{"compound": "monoclinic AgYSSe(001)", "space_group": "P21", "system": "thickness t = 13.0 Å", "method": "r2SCAN", "ionization potential (IP) [eV]": 6.26}